* wurtzite BeO, Ce replacing Be (Ce_Be): HSE06 (remark: not checked against measurements) emission width at 300 K (electron capture at charge +2) 0.80 eV
* 1T-HfS₂, Ag replacing Hf (Ag_Hf): HSE06 (remark: a lower state may be missing) emission width at 300 K (electron capture at charge -1) 0.40 eV
* Ge4SeS3 (space group P-1), Re on Ge's site, an ordered alloy, on the 2i site with 2 S + 1 Se neighbours at a mean 2.48 Å: DD-RSH-CAM emission width at 300 K (electron capture at charge 0) 0.25 eV
* Al8SbAs7 (space group F-43m), interstitial Ta, an ordered alloy: HSE06 (remark: a lower state may be missing; this method missed its lab check on levels) emission width at 300 K (hole capture at charge +1) 0.23 eV
* rutile GeO2 (space group P42/mnm), interstitial Co: HSE06 (remark: a lower state may be missing; this method missed its lab check on levels) emission width at 300 K (electron capture at charge +3) 0.79 eV
* cubic ordered Ga₀.₂₅Al₀.₇₅P (space group P4̄3m, No. 215), Pb replacing Ga (Pb_Ga), an ordered alloy: DD-RSH-CAM (remark: this method missed its lab check on levels) emission width at 300 K (hole capture at charge 0) 0.27 eV
* alpha-AlF₃, Ar interstitial (Arᵢ): HSE06 (remark: a lower state may be missing; the carriers may be the host's own; a charge may not be stable; this method missed its lab check on levels) emission width at 300 K (electron capture at charge +1) 0.95 eV
* cristobalite-like GeSe2 (space group I-42d), interstitial Mo: HSE06 (remark: a lower state may be missing; this method missed its lab check on levels) emission width at 300 K (electron capture at charge +2) 0.23 eV
* triclinic ordered GeSe₀.₇₅S₀.₂₅ (space group P1̄, No. 2), Mo replacing Ge (Mo_Ge), an ordered alloy, on the 2i site with 1 S + 2 Se neighbours at a mean 2.53 Å: HSE06 emission width at 300 K (hole capture at charge 0) 0.28 eV
* cubic ordered Mg₀.₁₂₅Zn₀.₈₇₅Se (space group F4̄3m, No. 216), Pb replacing Mg (Pb_Mg), an ordered alloy: HSE06 emission width at 300 K (electron capture at charge +1) 0.31 eV
* GaAl7N8 (space group Cm), Gd on Al's site, an ordered alloy, on the 2a site with 4 N neighbours at a mean 1.90 Å: DD-RSH-CAM emission width at 300 K (electron capture at charge +1) 0.57 eV
* cubic ordered Mg₀.₇₅Cd₀.₂₅Te (space group P4̄3m, No. 215), Rh replacing Cd (Rh_Cd), an ordered alloy: DD-RSH-CAM emission width at 300 K (hole capture at charge -1) 0.31 eV
* ferroelectric LiTaO₃, Cu replacing Ta (Cu_Ta): DD-RSH-CAM (remark: this method missed its lab check on levels) emission width at 300 K (electron capture at charge -2) 0.83 eV
* trigonal YOF, Co replacing Y (Co_Y): DD-RSH-CAM (remark: this method missed its lab check on levels) emission width at 300 K (electron capture at charge 0) 0.89 eV
* luzonite Ga₀.₇₅Al₀.₂₅As (space group P4̄3m, No. 215), Ti interstitial (Tiᵢ), an ordered alloy: HSE06 (remark: a lower state may be missing; this method missed its lab check on levels) emission width at 300 K (electron capture at charge +2) 0.20 eV
* cubic Sc2O3 (space group Ia-3), Ir on Sc's site, on the 8a site with 6 O neighbours at a mean 2.12 Å: HSE06 emission width at 300 K (electron capture at charge +1) 0.67 eV
* rhombohedral BaTiO₃ (space group R3m, No. 160), Ru replacing Ba (Ru_Ba): HSE06 emission width at 300 K (electron capture at charge +2) 0.67 eV